Simulation summary

compound  symmetry  case  method  remark  result
ordered Mg₀.₅Cd₀.₅S₀.₅Se₀.₅  P3m1  -  HSE12  -  theoretical minimum direct energy gap 3.092 eV
(001) SrCuSn₂ surface  Cmcm  film thickness 9.0 Å  PBEsol  -  work function φ 3.95 eV
(110) Zr₃GaN surface  Cmcm  film thickness 6.4 Å  LDA  -  DOS near E_F (about ±0.2 eV) 1.051 states/eV per atom
ScNiSn  Pnma  -  r2SCAN  -  DOS near E_F (about ±0.4 eV) 0.491 states/eV per atom
KPtF6  R-3  (11-20) surface, 3.7 Å film  LDA  doubtful: it includes the strain energy of another functional's geometry  γ_surf 0.29 J m-2
WPt5  R32  -  r2SCAN  -  cell volume per atom 15.2 Å³/atom
Y₆Ge₂SnSe₃  P-1  -  LDA  -  DOS near E_F (about ±0.4 eV) 0.289 states/eV per atom
(100) MoGeSi surface  P4/nmm  film thickness 6.8 Å  r2SCAN  -  γ_surf 2.12 J m-2
(100) HfRuSi surface  Pnma  film thickness 15.9 Å  OFR2  -  work function φ 4.67 eV
Rb₂TiBr₄I₂  C2/m  -  PET-OMAD-S (machine-learned potential)  without LO-TO splitting  top zone-centre optical mode 257 cm^-1
TiMoSe₄  Cm  -  r2SCAN+D3(BJ)  -  avg. interlayer spacing 6.299 Å
(11-20) MgLa₂NbO₆ surface  R-3  film thickness 11.4 Å  r2SCAN+rVV10  doubtful: it includes the strain energy of another functional's geometry  γ_surf 1.17 J m-2
CaMgAl4  F-43m  -  r2SCAN  -  formation energy -0.17 eV atom⁻¹
ZnMn2SnO6  R3  neutral Mn-on-Sn antisite, 40-atom cell, from the pure elements  LDA  doubtful: it includes the strain energy of another functional's geometry  defect formation enthalpy ΔH_f -0.51 eV
AgF2H  R-3m  (11-20) surface, 5.5 Å film  revTPSS  -  ionization potential 5.72 eV
SnGe₆SeS₄Te₂  Imm2  -  PET-OMat-S (machine-learned potential)  doubtful: the cell and its end members may not have kept one structure  enthalpy of mixing ΔH_mix from the Imm2 end members SnGe₆Se₅Te₂ and SnGe₆S₅Te₂ 6.239 meV per atom
(010) Rb₂TiF₅ surface  Immm  film thickness 6.3 Å  r2SCAN+D3(BJ)-ATM  -  theoretical E_g 0.44 eV
(010) TiNi₅ surface  Cmmm  film thickness 10.5 Å  LDA  -  DOS near E_F (about ±0.2 eV) 1.183 states/eV per atom
KGeH₃  P2₁/m  -  PBEsol  -  elastic-constant Debye temperature T_D 245.0 K
Ba₅Bi₂P  P-1  neutral Bi-on-P antisite defect (BiP), supercell of 32 atoms  r2SCAN+SOC  -  DOS near E_F (about ±0.4 eV) 0.556 states/eV per atom
ZrTiN  Pmmn  -  r2SCAN  -  cell volume per atom 14.5 Å³/atom
Cs2Sr2AsSb  P4mm  neutral Sr-on-Cs antisite (14-fold site), 24-atom cell  r2SCAN  doubtful  total spin moment per cell 0.111 Bohr magnetons; maximum spin magnetic moment on a single atom 0.011 Bohr magnetons
PtCu₃  C2/m  neutral missing Cu atom (VCu) (site 2 of 3), supercell of 32 atoms  SOGGA  -  DOS near E_F (about ±0.4 eV) 0.378 states/eV per atom
Cr₂Nb₂C₃Si  P3m1  Mn substitutional on Cr (MnCr) (site 2 of 4), Mn doping level: 25%  LDA  -  DOS near E_F (about ±0.4 eV) 0.722 states/eV per atom; DOS spin polarization near E_F 19.42 %; total spin moment per cell 6.077 Bohr magnetons; maximum spin magnetic moment on a single atom 2.174 Bohr magnetons